Relaxed structures from a DFT study of Be on Ga's site next to P on N's site in GaN (P63mc)

They can include metastable forms and reference structures, such as a clean host or a free molecule. Learned potentials proposed many of the starting structures, and made any amorphous part.

A periodic cell (BeGa149N149P, charge +1), relaxed in DD-r2SCAN (18.4% exact exchange):
300
Lattice="15.8551 0 0 -7.9275 13.7309 0 0 0 15.4707" pbc="T T T"
Ga 3.032 1.812 0.012
Ga 6.313 1.828 0.011
Ga 9.514 1.828 0
Ga 12.708 1.823 0.002
Ga 7.977 4.578 0.004
Ga 0.041 7.339 0.01
Ga 9.533 7.311 0
Ga 3.175 7.38 0.021
Ga 6.375 7.354 0.007
Ga -4.739 10.042 0
Ga 7.932 10.04 0.001
Ga 1.585 10.094 0
Ga 4.756 10.075 0.003
Ga -6.329 12.7 0.008
Ga -0.008 12.831 0
Ga 0.011 1.57 0.081
Ga -1.573 4.681 0.06
Ga 4.981 4.737 0.103
Be 1.835 4.974 0.276
N 3.15 1.847 1.941
N 6.335 1.837 1.947
N 9.513 1.834 1.942
N 12.696 1.829 1.943
N 7.934 4.574 1.942
N 11.12 4.57 1.936
N 1.633 4.661 1.914
N -3.158 7.321 1.941
N 6.35 7.32 1.946
N 9.523 7.312 1.943
N -4.75 10.057 1.943
N -1.587 10.085 1.941
N 1.59 10.087 1.944
N 4.766 10.074 1.946
N 7.933 10.054 1.944
N -3.18 12.829 1.938
N -0.003 12.827 1.943
N 3.174 12.822 1.941
N 6.346 12.805 1.943
N 0.006 1.786 1.996
N -1.56 4.586 1.963
N 4.766 4.588 1.955
N 0.006 7.349 1.955
N 3.187 7.354 1.962
N -6.337 12.787 1.951
Ga 0.06 3.672 2.527
Ga 1.595 0.881 2.608
Ga 4.744 0.925 2.575
Ga 7.927 0.92 2.582
Ga 11.101 0.918 2.576
Ga 14.261 0.897 2.606
Ga 6.364 3.649 2.603
Ga 3.149 3.68 2.569
Ga 9.529 3.66 2.579
Ga 12.702 3.654 2.583
Ga -1.568 6.43 2.595
Ga 4.756 6.444 2.609
Ga 7.938 6.407 2.587
Ga 11.113 6.404 2.577
Ga 1.591 6.451 2.61
Ga 9.521 9.145 2.581
Ga -3.161 9.154 2.58
Ga 0 9.18 2.579
Ga 3.174 9.182 2.59
Ga 6.346 9.156 2.588
Ga -4.747 11.885 2.584
Ga -1.59 11.914 2.576
Ga 1.584 11.914 2.58
Ga 4.756 11.902 2.582
Ga 7.928 11.883 2.584
N 1.596 0.903 4.536
N 4.757 0.92 4.516
N 7.925 0.923 4.524
N 11.097 0.919 4.518
N 14.266 0.909 4.537
N 0.02 3.663 4.489
N 3.178 3.668 4.512
N 6.345 3.665 4.53
N 9.517 3.665 4.521
N 12.693 3.662 4.519
N -1.579 6.414 4.527
N 1.591 6.427 4.543
N 4.761 6.413 4.534
N 7.93 6.406 4.527
N 11.104 6.406 4.518
N 9.517 9.149 4.523
N -3.165 9.154 4.522
N 0.001 9.17 4.522
N 3.172 9.167 4.53
N 6.342 9.151 4.528
N -4.75 11.894 4.524
N -1.588 11.909 4.52
N 1.584 11.91 4.523
N 4.755 11.901 4.523
N 7.928 11.892 4.524
Ga 0.005 1.833 5.138
Ga -1.57 4.576 5.137
Ga 1.591 4.586 5.147
Ga 3.176 1.835 5.152
Ga 6.34 1.831 5.165
Ga 9.513 1.833 5.158
Ga 12.681 1.83 5.155
Ga 4.759 4.581 5.161
Ga 7.934 4.578 5.167
Ga 11.105 4.578 5.155
Ga -3.169 7.325 5.157
Ga 0 7.343 5.157
Ga 3.178 7.34 5.167
Ga 6.349 7.324 5.171
Ga 9.519 7.32 5.159
Ga -4.752 10.064 5.158
Ga -1.586 10.079 5.158
Ga 1.585 10.081 5.162
Ga 4.759 10.074 5.164
Ga 7.931 10.062 5.16
Ga -6.339 12.801 5.16
Ga -3.172 12.82 5.158
Ga -0.002 12.821 5.158
Ga 3.171 12.82 5.158
Ga 6.343 12.806 5.16
N -0.001 1.826 7.084
N 3.173 1.831 7.09
N 6.337 1.835 7.108
N 9.509 1.833 7.102
N 12.677 1.83 7.092
N -1.586 4.579 7.084
N 1.588 4.583 7.092
N 4.759 4.581 7.1
N 7.925 4.575 7.11
N 11.095 4.577 7.096
N -3.173 7.325 7.098
N -0.004 7.338 7.092
N 3.182 7.332 7.103
N 6.342 7.319 7.112
N 9.514 7.318 7.102
N -4.756 10.065 7.101
N -1.587 10.076 7.102
N 1.585 10.075 7.106
N 4.758 10.069 7.106
N 7.928 10.061 7.102
N -6.342 12.803 7.098
N -3.173 12.82 7.102
N -0.004 12.821 7.103
N 3.169 12.818 7.101
N 6.341 12.805 7.097
Ga 1.59 0.907 7.708
Ga 4.752 0.916 7.739
Ga 7.924 0.919 7.738
Ga 11.094 0.916 7.734
Ga 14.262 0.907 7.708
Ga -0.002 3.658 7.705
Ga 3.176 3.659 7.715
Ga 6.337 3.664 7.747
Ga 9.513 3.661 7.738
Ga 12.681 3.66 7.715
Ga -1.583 6.415 7.718
Ga 1.585 6.427 7.705
Ga 4.754 6.407 7.747
Ga 7.929 6.406 7.741
Ga 11.1 6.406 7.734
Ga 9.515 9.149 7.735
Ga -3.169 9.155 7.734
Ga -0.002 9.163 7.739
Ga 3.17 9.16 7.741
Ga 6.341 9.152 7.739
Ga -4.754 11.895 7.733
Ga -1.589 11.905 7.738
Ga 1.582 11.906 7.737
Ga 4.753 11.9 7.735
Ga 7.926 11.892 7.731
N 1.593 0.896 9.649
N 14.25 0.898 9.647
N 1.583 6.441 9.637
N 4.745 0.919 9.687
N 7.918 0.921 9.684
N 11.091 0.916 9.679
N -0.008 3.653 9.65
N 3.173 3.653 9.655
N 6.326 3.667 9.701
N 9.507 3.662 9.685
N 12.673 3.655 9.658
N -1.581 6.42 9.662
N 4.746 6.398 9.7
N 7.925 6.404 9.687
N 11.101 6.404 9.68
N 6.337 9.146 9.683
N 9.513 9.146 9.679
N -3.169 9.153 9.679
N -0.003 9.161 9.684
N 3.167 9.157 9.685
N -4.754 11.892 9.677
N -1.592 11.906 9.683
N 1.579 11.906 9.681
N 4.749 11.896 9.679
N 7.922 11.889 9.674
Ga -0.007 1.792 10.233
Ga 1.592 4.609 10.205
Ga 3.152 1.831 10.307
Ga 6.331 1.83 10.317
Ga 9.507 1.83 10.313
Ga 12.682 1.827 10.299
Ga -1.604 4.587 10.25
Ga 4.731 4.568 10.334
Ga 7.921 4.575 10.317
Ga 11.097 4.573 10.309
Ga -3.168 7.324 10.306
Ga 0.005 7.33 10.313
Ga 3.16 7.329 10.319
Ga 6.338 7.318 10.315
Ga 9.515 7.318 10.312
Ga -4.756 10.063 10.309
Ga -1.588 10.075 10.314
Ga 1.582 10.077 10.314
Ga 4.753 10.068 10.312
Ga 7.927 10.059 10.309
Ga -6.344 12.799 10.299
Ga -3.179 12.818 10.316
Ga -0.006 12.82 10.314
Ga 3.167 12.817 10.312
Ga 6.337 12.805 10.303
N 1.581 4.645 12.109
N -0.012 1.773 12.161
N -1.604 4.59 12.196
N -6.348 12.784 12.241
N 6.339 12.799 12.249
N 3.126 1.844 12.269
N 6.321 1.834 12.268
N 9.506 1.83 12.26
N 12.687 1.829 12.251
N 4.691 4.555 12.321
N 7.911 4.569 12.269
N 11.105 4.568 12.261
N -3.163 7.319 12.253
N 0.012 7.329 12.267
N 3.16 7.329 12.271
N 6.334 7.308 12.264
N 9.516 7.31 12.26
N 7.926 10.048 12.254
N -4.755 10.056 12.253
N -1.587 10.08 12.261
N 1.583 10.08 12.26
N 4.755 10.065 12.257
N -3.185 12.831 12.265
N -0.008 12.825 12.26
N 3.168 12.819 12.258
Ga 0.008 3.651 12.59
Ga 1.555 0.874 12.876
Ga 4.721 0.935 12.892
Ga 7.915 0.921 12.891
Ga 11.098 0.918 12.887
Ga 14.27 0.899 12.867
Ga 3.034 3.681 12.869
Ga 6.316 3.66 12.881
Ga 9.514 3.658 12.883
Ga 12.703 3.658 12.874
Ga -1.572 6.41 12.874
Ga 1.585 6.401 12.933
Ga 4.739 6.411 12.882
Ga 7.928 6.403 12.889
Ga 11.109 6.403 12.885
Ga 6.336 9.147 12.883
Ga 9.517 9.143 12.888
Ga -3.165 9.151 12.885
Ga 0 9.164 12.894
Ga 3.165 9.163 12.89
Ga -4.759 11.885 12.884
Ga -1.595 11.913 12.891
Ga 1.579 11.911 12.89
Ga 4.75 11.896 12.884
Ga 7.922 11.877 12.883
N 1.586 0.743 14.823
N 7.907 0.937 14.839
N 11.107 0.931 14.835
N 14.255 0.86 14.823
N 4.687 0.986 14.844
P 0.547 3.586 14.763
N 2.405 3.632 14.815
N 6.331 3.668 14.839
N 9.543 3.661 14.832
N 12.783 3.667 14.833
N -1.558 6.441 14.825
N 4.756 6.435 14.84
N 7.934 6.401 14.839
N 11.123 6.398 14.834
N -3.154 9.15 14.83
N 9.522 9.135 14.835
N 0.006 9.171 14.84
N 3.173 9.182 14.835
N 6.337 9.151 14.831
N -4.733 11.857 14.829
N -1.6 11.929 14.837
N 1.579 11.923 14.835
N 4.742 11.892 14.83
N 7.915 11.854 14.831
N 1.635 6.408 14.9
Ga 11.14 4.573 15.466
Ga -3.157 7.336 15.469
Ga -1.583 10.087 15.467
Ga -3.195 12.838 15.465
Ga 3.17 12.825 15.468
Ga 6.329 12.764 15.469

A periodic cell (BeGa149N149P, net moment 1 μB), relaxed in DD-r2SCAN (18.4% exact exchange):
300
Lattice="15.8551 0 0 -7.9275 13.7309 0 0 0 15.4707" pbc="T T T"
Ga 3.171 1.831 -0.001
Ga 6.339 1.83 -0.001
Ga 9.5 1.795 0.003
Ga 12.71 1.784 0.004
Ga -1.61 4.624 0.003
Ga 1.58 4.578 -0.001
Ga 4.754 4.575 -0.001
Ga 7.935 4.582 0.007
Ga 0.004 7.331 0.001
Ga 3.16 7.325 0
Ga 6.304 7.331 0.003
Ga -4.729 10.025 0.003
Ga -1.578 10.069 0.001
Ga 1.588 10.071 0
Ga 4.748 10.072 0
Ga 7.9 10.116 0.004
Ga -3.173 12.811 -0.001
Ga -0.005 12.805 0
Ga 3.169 12.808 0
Ga 6.342 12.816 0.002
Ga 11.132 4.367 0.093
Ga 9.347 7.457 0.093
Be -2.805 7.535 0.156
N -3.131 7.347 1.846
N 0 1.831 1.943
N 3.172 1.832 1.944
N 6.342 1.831 1.944
N 9.51 1.823 1.947
N 12.688 1.818 1.95
N -1.588 4.575 1.948
N 1.587 4.578 1.943
N 4.756 4.578 1.944
N 0.008 7.326 1.945
N 3.169 7.324 1.944
N 6.333 7.325 1.947
N -4.76 10.069 1.948
N -1.579 10.076 1.945
N 1.588 10.071 1.944
N 4.753 10.07 1.945
N 7.918 10.08 1.95
N -6.342 12.817 1.943
N -3.17 12.817 1.943
N 0 12.814 1.944
N 3.17 12.813 1.945
N 6.34 12.815 1.946
N 11.102 4.532 2.008
N 7.93 4.579 1.951
N 9.476 7.349 2.008
Ga 11.127 6.424 2.51
Ga 1.586 0.916 2.576
Ga 4.756 0.915 2.578
Ga 7.923 0.91 2.581
Ga 11.099 0.91 2.582
Ga 14.276 0.911 2.583
Ga 9.499 3.648 2.606
Ga 12.705 3.642 2.606
Ga 0.001 3.663 2.573
Ga 3.17 3.661 2.578
Ga 6.339 3.66 2.577
Ga -1.592 6.413 2.558
Ga 1.585 6.407 2.579
Ga 4.749 6.407 2.581
Ga 7.908 6.403 2.606
Ga -3.17 9.147 2.558
Ga 0.002 9.156 2.576
Ga 3.169 9.154 2.58
Ga 6.337 9.157 2.582
Ga 9.506 9.182 2.606
Ga -4.755 11.901 2.573
Ga -1.587 11.901 2.579
Ga 1.584 11.899 2.58
Ga 4.755 11.9 2.58
Ga 7.926 11.908 2.583
N 1.586 0.916 4.522
N 4.756 0.916 4.523
N 7.925 0.914 4.524
N 11.098 0.914 4.525
N 14.273 0.914 4.526
N 0.004 3.66 4.518
N 3.171 3.661 4.523
N 6.338 3.66 4.522
N 9.505 3.657 4.541
N 12.692 3.654 4.539
N -1.585 6.409 4.509
N 1.587 6.406 4.522
N 4.753 6.407 4.524
N 7.919 6.404 4.541
N 11.106 6.413 4.481
N -3.17 9.154 4.509
N 0.002 9.156 4.519
N 3.17 9.154 4.524
N 6.34 9.155 4.525
N 9.51 9.166 4.539
N -4.756 11.905 4.518
N -1.586 11.903 4.522
N 1.585 11.9 4.524
N 4.756 11.901 4.525
N 7.927 11.904 4.526
Ga -1.578 4.579 5.149
Ga 11.101 4.584 5.137
Ga -3.171 7.324 5.139
Ga 0 7.325 5.146
Ga 9.52 7.323 5.137
Ga -4.751 10.076 5.149
Ga -1.585 10.07 5.146
Ga 0.002 1.832 5.158
Ga 3.171 1.831 5.157
Ga 6.34 1.83 5.158
Ga 9.512 1.824 5.161
Ga 12.686 1.824 5.162
Ga 1.586 4.577 5.157
Ga 4.754 4.577 5.158
Ga 7.919 4.573 5.163
Ga 3.168 7.323 5.158
Ga 6.335 7.326 5.161
Ga 1.585 10.069 5.158
Ga 4.754 10.07 5.158
Ga 7.922 10.075 5.162
Ga -6.34 12.817 5.158
Ga -3.171 12.817 5.157
Ga -0.002 12.814 5.158
Ga 3.17 12.814 5.158
Ga 6.342 12.816 5.16
N 0.001 1.832 7.103
N 3.171 1.831 7.102
N 6.341 1.831 7.103
N 9.512 1.824 7.102
N 12.685 1.825 7.103
N -1.579 4.575 7.089
N 1.586 4.577 7.102
N 4.756 4.577 7.103
N 7.921 4.574 7.101
N 11.099 4.577 7.088
N -3.169 7.325 7.087
N 0.005 7.326 7.089
N 3.17 7.324 7.103
N 6.336 7.326 7.102
N 9.513 7.324 7.088
N -4.755 10.077 7.089
N -1.581 10.073 7.089
N 1.585 10.07 7.102
N 4.755 10.07 7.102
N 7.922 10.073 7.103
N -6.341 12.817 7.103
N -3.171 12.816 7.102
N -0.001 12.815 7.103
N 3.17 12.814 7.102
N 6.342 12.816 7.104
Ga 1.586 0.916 7.737
Ga 4.756 0.915 7.736
Ga 7.926 0.914 7.737
Ga 11.099 0.913 7.736
Ga 14.272 0.915 7.737
Ga 0 3.662 7.738
Ga 3.17 3.662 7.736
Ga 6.339 3.66 7.739
Ga 9.51 3.658 7.717
Ga 12.691 3.661 7.716
Ga -1.577 6.406 7.711
Ga 1.584 6.409 7.735
Ga 4.754 6.408 7.737
Ga 7.923 6.407 7.717
Ga 11.099 6.409 7.714
Ga -3.169 9.163 7.711
Ga -0.001 9.154 7.732
Ga 3.17 9.154 7.735
Ga 6.34 9.156 7.736
Ga 9.516 9.161 7.716
Ga -4.756 11.901 7.738
Ga -1.586 11.899 7.735
Ga 1.585 11.9 7.735
Ga 4.756 11.9 7.736
Ga 7.928 11.903 7.737
N -1.568 6.402 9.648
N -3.168 9.173 9.648
N 1.586 0.916 9.682
N 4.756 0.915 9.681
N 7.925 0.914 9.681
N 11.099 0.915 9.68
N 14.273 0.915 9.68
N -0.002 3.664 9.684
N 3.17 3.662 9.681
N 6.341 3.661 9.683
N 9.503 3.654 9.659
N 12.698 3.656 9.659
N 1.585 6.409 9.68
N 4.754 6.407 9.681
N 7.916 6.404 9.659
N 11.1 6.409 9.663
N -0.003 9.153 9.679
N 3.17 9.154 9.68
N 6.342 9.155 9.68
N 9.515 9.169 9.659
N -4.756 11.898 9.684
N -1.586 11.9 9.68
N 1.585 11.9 9.68
N 4.756 11.9 9.68
N 7.928 11.904 9.68
Ga -3.141 7.341 10.239
Ga 0.001 1.833 10.316
Ga 3.171 1.831 10.315
Ga 6.341 1.83 10.315
Ga 9.512 1.828 10.31
Ga 12.687 1.83 10.309
Ga -1.586 4.586 10.318
Ga 1.584 4.578 10.315
Ga 4.755 4.577 10.315
Ga 7.928 4.578 10.307
Ga 11.101 4.554 10.256
Ga -0.002 7.322 10.318
Ga 3.168 7.324 10.313
Ga 6.338 7.324 10.31
Ga 9.494 7.337 10.256
Ga -4.749 10.065 10.318
Ga -1.588 10.069 10.318
Ga 1.584 10.069 10.312
Ga 4.755 10.07 10.313
Ga 7.928 10.073 10.309
Ga -6.34 12.816 10.316
Ga -3.171 12.815 10.315
Ga -0.001 12.814 10.313
Ga 3.171 12.815 10.313
Ga 6.342 12.816 10.312
N 11.101 4.545 12.192
N -3.126 7.349 12.154
N 9.486 7.342 12.192
N 0 1.837 12.262
N 3.171 1.832 12.259
N 6.342 1.832 12.26
N 9.512 1.829 12.257
N 12.686 1.828 12.253
N -1.594 4.597 12.271
N 1.584 4.578 12.259
N 4.757 4.577 12.26
N 7.934 4.581 12.259
N -0.006 7.322 12.265
N 3.168 7.324 12.257
N 6.34 7.324 12.257
N -4.744 10.053 12.271
N -1.59 10.065 12.265
N 1.586 10.07 12.256
N 4.755 10.07 12.258
N 7.925 10.073 12.253
N -6.337 12.813 12.262
N -3.172 12.814 12.259
N -0.001 12.813 12.257
N 3.17 12.815 12.258
N 6.341 12.815 12.255
Ga 11.124 6.423 12.621
Ga 1.586 0.916 12.894
Ga 4.755 0.914 12.892
Ga 7.926 0.912 12.888
Ga 11.1 0.914 12.89
Ga 14.272 0.914 12.888
Ga -0.008 3.672 12.898
Ga 3.169 3.662 12.892
Ga 6.345 3.664 12.893
Ga 9.521 3.662 12.883
Ga 12.683 3.658 12.889
Ga -1.609 6.435 12.929
Ga 1.58 6.409 12.89
Ga 4.753 6.408 12.888
Ga 7.932 6.415 12.883
Ga -3.16 9.121 12.929
Ga 0.001 9.155 12.891
Ga 3.169 9.154 12.89
Ga 6.341 9.157 12.89
Ga 9.509 9.156 12.889
Ga -4.752 11.889 12.898
Ga -1.588 11.895 12.89
Ga 1.585 11.899 12.89
Ga 4.757 11.901 12.891
Ga 7.927 11.904 12.888
N 1.587 0.917 14.838
N 4.755 0.914 14.837
N 7.917 0.902 14.834
N 11.1 0.906 14.838
N 14.287 0.9 14.831
N 9.504 3.627 14.837
N 12.723 3.591 14.835
N -0.016 3.681 14.842
N 3.169 3.662 14.837
N 6.347 3.665 14.839
N 1.579 6.408 14.834
N 4.739 6.406 14.834
N 7.893 6.418 14.837
N 0.01 9.16 14.836
N 3.169 9.154 14.835
N 6.334 9.161 14.838
N 9.471 9.223 14.835
N -4.748 11.877 14.842
N -1.589 11.896 14.834
N 1.584 11.899 14.835
N 4.756 11.9 14.837
N 7.922 11.924 14.831
N -1.647 6.485 14.884
P 11.215 6.475 14.85
N -3.135 9.063 14.884
Ga -0.001 1.841 15.468
Ga -6.334 12.81 15.468

A periodic cell (BeGa149N149P, charge -1), relaxed in DD-r2SCAN (18.4% exact exchange):
300
Lattice="15.8551 0 0 -7.9275 13.7309 0 0 0 15.4707" pbc="T T T"
Ga 3.168 1.83 -0.001
Ga 9.496 1.794 0.002
Ga 12.704 1.798 0.002
Ga 0.003 7.332 0.002
Ga 3.161 7.326 0.001
Ga 6.301 7.328 0.002
Ga -1.576 10.068 0.002
Ga 1.592 10.074 0.002
Ga 4.753 10.073 0.001
Ga 7.909 10.104 0.002
Ga -0.004 12.806 0.001
Ga 3.172 12.811 0.001
Ga 6.344 12.817 0.002
Ga 11.098 4.411 0.058
Ga 9.368 7.407 0.058
Be -2.911 7.474 0.111
N 0.001 1.832 1.944
N 3.171 1.832 1.946
N 6.341 1.829 1.944
N 9.509 1.822 1.949
N 12.69 1.82 1.949
N -1.587 4.581 1.948
N 1.588 4.579 1.945
N 4.754 4.577 1.944
N 7.927 4.577 1.947
N 3.174 7.326 1.947
N 6.332 7.325 1.949
N -3.113 7.357 1.889
N -4.754 10.067 1.948
N 1.595 10.075 1.948
N 4.757 10.072 1.947
N 7.92 10.08 1.949
N -6.341 12.817 1.944
N -3.169 12.818 1.945
N 0.004 12.817 1.947
N 3.173 12.815 1.947
N 6.342 12.816 1.947
N 11.098 4.533 1.998
N 0.022 7.331 1.952
N 9.474 7.345 1.998
N -1.568 10.085 1.952
Ga 11.141 6.433 2.488
Ga 1.585 0.916 2.575
Ga 4.755 0.914 2.577
Ga 7.925 0.912 2.581
Ga 11.1 0.915 2.579
Ga 14.275 0.914 2.581
Ga -0.004 3.668 2.569
Ga 3.168 3.662 2.577
Ga 6.34 3.661 2.574
Ga 9.504 3.653 2.597
Ga 12.699 3.653 2.592
Ga -1.588 6.427 2.556
Ga 1.588 6.41 2.579
Ga 4.752 6.408 2.581
Ga 7.915 6.405 2.597
Ga -3.156 9.143 2.556
Ga 0.006 9.158 2.576
Ga 3.173 9.155 2.58
Ga 6.342 9.156 2.579
Ga 9.512 9.172 2.592
Ga -4.753 11.894 2.569
Ga -1.583 11.902 2.579
Ga 1.587 11.902 2.58
Ga 4.758 11.902 2.58
Ga 7.929 11.906 2.581
N 1.586 0.916 4.523
N 4.756 0.916 4.524
N 7.925 0.915 4.526
N 11.099 0.914 4.525
N 14.273 0.915 4.526
N 0.005 3.66 4.518
N 3.171 3.661 4.524
N 6.337 3.659 4.521
N 9.505 3.657 4.537
N 12.693 3.655 4.533
N -1.577 6.408 4.517
N 1.591 6.407 4.525
N 4.754 6.407 4.526
N 7.919 6.404 4.537
N 11.107 6.413 4.478
N -3.167 9.162 4.517
N 0.006 9.158 4.523
N 3.173 9.155 4.526
N 6.341 9.156 4.525
N 9.512 9.166 4.533
N -4.755 11.906 4.518
N -1.584 11.906 4.525
N 1.587 11.902 4.526
N 4.758 11.901 4.526
N 7.928 11.904 4.526
Ga -1.578 4.582 5.146
Ga 11.102 4.588 5.128
Ga -3.169 7.325 5.128
Ga 0.002 7.325 5.147
Ga 9.524 7.321 5.128
Ga -4.749 10.074 5.146
Ga -1.583 10.071 5.147
Ga 0.002 1.834 5.156
Ga 3.171 1.831 5.157
Ga 6.34 1.83 5.157
Ga 9.513 1.827 5.158
Ga 12.686 1.829 5.158
Ga 1.585 4.577 5.156
Ga 4.755 4.576 5.157
Ga 7.921 4.573 5.158
Ga 3.17 7.324 5.159
Ga 6.338 7.326 5.158
Ga 1.586 10.07 5.158
Ga 4.757 10.071 5.158
Ga 7.926 10.073 5.158
Ga -6.339 12.817 5.156
Ga -3.171 12.816 5.156
Ga 0 12.816 5.159
Ga 3.172 12.816 5.158
Ga 6.344 12.817 5.159
N 0.001 1.832 7.103
N 3.171 1.831 7.103
N 6.34 1.83 7.103
N 9.512 1.824 7.1
N 12.685 1.826 7.1
N -1.579 4.575 7.089
N 1.585 4.577 7.103
N 4.755 4.577 7.103
N 7.92 4.573 7.097
N 11.099 4.576 7.082
N -3.168 7.325 7.081
N 0.006 7.327 7.092
N 3.171 7.324 7.104
N 6.335 7.326 7.1
N 9.512 7.324 7.082
N -4.755 10.077 7.089
N -1.579 10.073 7.092
N 1.587 10.071 7.104
N 4.756 10.071 7.103
N 7.923 10.073 7.1
N -6.341 12.817 7.103
N -3.171 12.816 7.103
N 0 12.815 7.104
N 3.172 12.815 7.103
N 6.342 12.816 7.104
Ga 1.585 0.916 7.738
Ga 4.755 0.914 7.738
Ga 7.926 0.914 7.737
Ga 11.099 0.915 7.735
Ga 14.271 0.916 7.737
Ga -0.002 3.664 7.739
Ga 3.169 3.662 7.738
Ga 6.339 3.66 7.738
Ga 9.511 3.66 7.714
Ga 12.69 3.663 7.715
Ga -1.58 6.407 7.712
Ga 1.583 6.409 7.737
Ga 4.754 6.408 7.737
Ga 7.924 6.407 7.714
Ga 11.1 6.409 7.709
Ga -3.169 9.16 7.712
Ga -0.001 9.154 7.735
Ga 3.171 9.155 7.737
Ga 6.341 9.155 7.735
Ga 9.517 9.159 7.715
Ga -4.756 11.898 7.739
Ga -1.586 11.898 7.737
Ga 1.585 11.9 7.737
Ga 4.757 11.901 7.736
Ga 7.929 11.902 7.737
N -1.572 6.403 9.648
N -3.169 9.169 9.648
N 1.584 0.915 9.683
N 4.754 0.914 9.682
N 7.924 0.913 9.68
N 11.098 0.915 9.678
N 14.272 0.915 9.68
N -0.004 3.664 9.684
N 3.168 3.661 9.682
N 6.338 3.66 9.682
N 9.501 3.653 9.654
N 12.696 3.657 9.656
N 1.583 6.409 9.681
N 4.752 6.407 9.68
N 7.913 6.402 9.654
N 11.097 6.407 9.653
N -0.002 9.153 9.679
N 3.171 9.155 9.68
N 6.341 9.155 9.678
N 9.514 9.168 9.656
N -4.757 11.897 9.684
N -1.586 11.899 9.681
N 1.586 11.9 9.68
N 4.756 11.901 9.68
N 7.928 11.903 9.68
Ga -0.001 1.835 10.319
Ga 3.169 1.83 10.317
Ga 6.34 1.829 10.316
Ga 9.51 1.829 10.31
Ga 12.685 1.833 10.31
Ga -1.59 4.588 10.321
Ga 1.581 4.579 10.318
Ga 4.754 4.577 10.316
Ga 7.928 4.578 10.307
Ga 11.098 4.557 10.259
Ga -3.15 7.336 10.255
Ga -0.007 7.321 10.322
Ga 3.167 7.323 10.315
Ga 6.339 7.322 10.31
Ga 9.495 7.333 10.259
Ga -4.749 10.06 10.321
Ga -1.591 10.065 10.322
Ga 1.582 10.068 10.315
Ga 4.756 10.069 10.315
Ga 7.93 10.07 10.31
Ga -6.34 12.814 10.319
Ga -3.172 12.812 10.318
Ga -0.002 12.812 10.315
Ga 3.17 12.816 10.315
Ga 6.343 12.816 10.314
N 11.093 4.536 12.181
N -3.14 7.342 12.162
N 9.475 7.34 12.181
N -0.001 1.837 12.262
N 3.17 1.83 12.26
N 6.339 1.829 12.26
N 9.509 1.824 12.253
N 12.685 1.827 12.252
N -1.597 4.596 12.269
N 1.581 4.578 12.261
N 4.754 4.576 12.26
N 7.928 4.578 12.255
N -0.007 7.323 12.263
N 3.166 7.324 12.257
N 6.333 7.324 12.253
N -4.746 10.051 12.269
N -1.59 10.064 12.263
N 1.587 10.071 12.257
N 4.755 10.071 12.258
N 7.925 10.072 12.252
N -6.338 12.812 12.262
N -3.173 12.812 12.261
N -0.002 12.811 12.257
N 3.171 12.815 12.258
N 6.342 12.816 12.256
Ga 11.1 6.409 12.682
Ga 1.584 0.915 12.896
Ga 4.753 0.911 12.895
Ga 7.925 0.91 12.891
Ga 11.099 0.916 12.891
Ga 14.269 0.916 12.891
Ga -0.015 3.674 12.902
Ga 3.165 3.662 12.895
Ga 6.343 3.662 12.894
Ga 9.518 3.66 12.886
Ga 12.675 3.665 12.892
Ga -1.616 6.437 12.946
Ga 1.575 6.412 12.896
Ga 4.75 6.409 12.891
Ga 7.929 6.414 12.886
Ga -3.161 9.113 12.946
Ga 9.511 9.145 12.892
Ga -0.001 9.154 12.897
Ga 3.169 9.154 12.893
Ga 6.342 9.154 12.891
Ga -4.753 11.882 12.902
Ga -1.588 11.89 12.896
Ga 1.584 11.899 12.893
Ga 4.757 11.901 12.892
Ga 7.928 11.9 12.891
N 1.584 0.915 14.84
N 4.751 0.911 14.839
N 7.913 0.897 14.834
N 11.1 0.905 14.838
N 14.283 0.901 14.833
N 9.483 3.603 14.833
N 12.712 3.598 14.834
N -0.017 3.679 14.844
N 3.165 3.66 14.839
N 6.337 3.659 14.839
N 1.592 6.41 14.837
N 4.733 6.405 14.834
N 7.861 6.411 14.833
N 0.023 9.168 14.839
N 3.175 9.156 14.837
N 6.333 9.161 14.838
N 9.471 9.211 14.834
N -4.75 11.877 14.844
N -1.581 11.905 14.837
N 1.589 11.903 14.837
N 4.758 11.902 14.838
N 7.922 11.92 14.833
N -1.596 6.485 14.885
P 11.256 6.499 14.876
N -3.109 9.107 14.885
Ga -0.003 1.844 15.468
Ga 6.338 1.827 15.468
Ga -1.619 4.642 15.468
Ga 1.575 4.583 15.468
Ga 4.751 4.576 15.468
Ga 7.931 4.58 15.469
Ga -4.718 10.009 15.468
Ga -6.333 12.807 15.468
Ga -3.172 12.805 15.468
